{"compound": "rubidium potassium aluminum fluoride RbKAlF5", "space_group": "Pmmm", "method": "r²SCAN", "a [Å]": 3.719, "b lattice parameter [Å]": 5.878, "unit-cell edge length c [Å]": 6.225, "calculated density [g/cm3]": 3.008, "mean distance to the closest neighbouring atom [Å]": 2.065}
{"compound": "Ga2B6N5P3", "space_group": "P3m1", "method": "GFN1-xTB (tight binding)", "atomic volume [Å³ per atom]": 9.8}
{"compound": "Na2ScSbSe4", "space_group": "P2/m", "method": "GGA-PBEsol", "θD^el [K]": 273.6}
{"compound": "lithium hafnium iridium germanide LiHfIrGe", "space_group": "F-43m", "method": "LDA", "computed E_gap [eV]": 1.22}
{"compound": "ZrTaFeAl3", "space_group": "R3m", "method": "EAM (force field)", "remark": "doubtful: it relaxed to a cell whose proportions differ from the given one's by over 8%", "bulk modulus B0 [GPa]": 136}
{"compound": "PtAu2Zn intermetallic", "space_group": "I-4m2", "method": "GGA-PBEsol", "bulk modulus B0 [GPa]": 187}
{"compound": "elpasolite Cs2NaLuBr6", "space_group": "Fm-3m", "method": "PET-MAD-S 1.6+D3(BJ) (machine-learned potential)", "atomic volume [Å³ per atom]": 34.4}
{"compound": "GeSiCSn", "space_group": "P3m1", "system": "at 15 GPa", "method": "GGA-PBEsol", "atomic volume [Å³ per atom]": 16.3}
{"compound": "RuAl5 intermetallic", "space_group": "P-3m1", "method": "GGA-PBEsol", "second-order elastic constant C33 [GPa]": 190.0, "second-order elastic constant C44 [GPa]": 42.84, "orientationally averaged unscreened plasma frequency [eV]": 8.255, "ab-plane unscreened plasma frequency [eV]": 8.405, "Drude plasma energy ħω_p along the c axis [eV]": 7.945, "(ρλ)_avg over directions [10⁻¹⁶ Ω m²]": 7.532}
{"compound": "alpha-B", "system": "-1.2% biaxial strain in the (0001) plane", "method": "HISS", "computed Eg^dir [eV]": 2.415, "measured": "B (amorphous): smallest direct gap 2.08 eV (298 K, onset of direct absorption, tentative assignment, 0.37 um film, optical absorption)"}
{"compound": "CdMg3Se3Te", "space_group": "R3m", "method": "HSE", "computed E_gap [eV]": 2.54}
{"compound": "BaCa3Sn2Bi2", "space_group": "Fmmm", "method": "PET-OMat-S (machine-learned potential)", "atomic volume [Å³ per atom]": 32.4}
{"compound": "Cd4Co intermetallic", "space_group": "I4/m", "method": "r²SCAN", "lowest zone-center optical phonon frequency (negative if imaginary) [cm⁻¹]": 39.24}
{"compound": "Fe3RuCu2Al6 intermetallic", "space_group": "I4mm", "method": "GGA-PBEsol", "atomic volume [Å³ per atom]": 12.2}
{"compound": "tin lead silicide Sn3Pb3Si2", "space_group": "P3m1", "system": "+1% biaxial strain in the (0001) plane, other dimensions held", "method": "GGA-PBEsol", "lowest zone-center optical phonon frequency (negative if imaginary) [cm⁻¹]": 18.88}
{"compound": "zirconium telluride ZrTe2", "space_group": "R-3m", "system": "+1% biaxial strain in the (0001) plane", "method": "BEEF-vdW", "remark": "without LO-TO splitting", "highest Γ-point phonon frequency [cm⁻¹]": 199}
{"compound": "titanium vanadium silicide TiVSi", "space_group": "P4/nmm", "system": "+2% uniaxial strain along [100]", "method": "AM05", "density of states within about 0.2 eV of the Fermi energy [states/eV per atom]": 0.518, "E_strain [meV atom⁻¹]": -0.583, "uniaxial stress (tension positive) [GPa]": -0.806}
{"compound": "Li2PbSnS2Se2", "space_group": "C2", "method": "GGA-PBEsol", "bulk modulus B0 [GPa]": 32}
{"compound": "SnPbGe2Te6", "space_group": "P312", "system": "-1% biaxial strain in the (0001) plane", "method": "mBEEF", "density of states within about 0.2 eV of the Fermi energy [states/eV per atom]": 0.292}
{"compound": "Ti3MoC3N", "space_group": "Amm2", "method": "r²SCAN", "atomic volume [Å³ per atom]": 10.0}
{"compound": "Ta2As3P", "space_group": "P1", "method": "HISS", "atomic volume [Å³ per atom]": 17.1}
{"compound": "nickel boride Ni2B", "space_group": "I4/mcm", "system": "at 6 GPa", "method": "r²SCAN", "lowest zone-center optical phonon frequency (negative if imaginary) [cm⁻¹]": 169.2}
{"compound": "cesium strontium tin chloride Cs2SrSnCl6", "space_group": "Fm-3m", "method": "HSE", "formation energy from the elements [eV atom⁻¹]": -1.94}
{"compound": "radium lutetium bismuth oxide Ra2LuBiO6", "space_group": "Fm-3m", "method": "GGA-PBEsol", "bulk modulus B0 [GPa]": 129}